[DFT (r2SCAN)] Ge3WN4 (Pmc21): mass per unit volume = 7.49 g cm⁻³, energy relative to competing phases = 16 meV per atom, E_coh = 5.09 eV per atom, total DOS at the Fermi energy = 0.05 per eV per atom
[DFT (r2SCAN)] Ba2AsO4F (#122): mass per unit volume = 4.93 g cm⁻³, energy relative to competing phases = 55 meV per atom, E_coh = 5.18 eV per atom
[r2SCAN+rVV10] AlCrGeSe5 (Pnma): mass per unit volume = 4.47 g cm⁻³, energy relative to competing phases = 44 meV per atom, E_coh = 3.79 eV per atom
[DFT-LDA] Ti-Fe-Rh-Sn compound Ti5Fe3Rh5Sn5 (#119): mass per unit volume = 9.01 g cm⁻³, energy relative to competing phases = 42 meV per atom, total DOS at the Fermi energy = 0.59 per eV per atom
[DFT (r2SCAN)] dirhodium trisulfide (#167): mass per unit volume = 6.14 g cm⁻³, E_coh = 4.58 eV per atom; vs lab value: Rh2S3 (Pbcn): density 6.4 g/cm³ (298 K), cohesive energy 4.61 eV per atom
[r2SCAN+U] Mn2WO5 (P-1): mass per unit volume = 6.68 g cm⁻³, energy relative to competing phases = 30 meV per atom
[r2SCAN+rVV10] niobium molybdenum oxide Nb2MoO7 (#14): mass per unit volume = 5.63 g cm⁻³, energy relative to competing phases = 4 meV per atom, E_coh = 6.64 eV per atom, total DOS at the Fermi energy = 0.07 per eV per atom
[r2SCAN+rVV10] iridium tungsten oxide Ir2WO7 (#14): mass per unit volume = 10.17 g cm⁻³, energy relative to competing phases = 48 meV per atom, E_coh = 5.83 eV per atom, total DOS at the Fermi energy = 0.30 per eV per atom
[DFT (r2SCAN)] zavaritskite (bismuthyl fluoride) (#129): mass per unit volume = 8.88 g cm⁻³, energy relative to competing phases = 23 meV per atom, E_coh = 3.92 eV per atom; vs lab value: density 9.1 g/cm³ (E0_1 type)
[r2SCAN+rVV10] In2PdGeTe5 (#164): mass per unit volume = 6.49 g cm⁻³, energy relative to competing phases = 55 meV per atom, E_coh = 3.23 eV per atom, total DOS at the Fermi energy = 0.21 per eV per atom
[DFT (r2SCAN)] nickel titanium sulfide Ni2TiS4 (#74): mass per unit volume = 4.16 g cm⁻³, energy relative to competing phases = 39 meV per atom, E_coh = 4.55 eV per atom, total DOS at the Fermi energy = 0.32 per eV per atom
[r2SCAN+rVV10] beryllium bismuth phosphide Be3Bi2P4 (#1): mass per unit volume = 5.27 g cm⁻³, energy relative to competing phases = 69 meV per atom, E_coh = 3.66 eV per atom, total DOS at the Fermi energy = 0.06 per eV per atom
[DFT (r2SCAN)] Mn-Ni-Cu-Al compound MnNiCu2Al4 (#166): mass per unit volume = 4.87 g cm⁻³, E_coh = 4.03 eV per atom, total DOS at the Fermi energy = 0.28 per eV per atom
[r2SCAN+rVV10] In2Ge2S3 (#17): mass per unit volume = 4.48 g cm⁻³, energy relative to competing phases = 197 meV per atom, E_coh = 3.59 eV per atom
[DFT (r2SCAN)] BaYO4B (#40): mass per unit volume = 4.91 g cm⁻³, energy relative to competing phases = 18 meV per atom, E_coh = 6.70 eV per atom
[r2SCAN+rVV10] Y4As2Se3 (#5): mass per unit volume = 5.13 g cm⁻³, energy relative to competing phases = 4 meV per atom, E_coh = 5.54 eV per atom, total DOS at the Fermi energy = 0.03 per eV per atom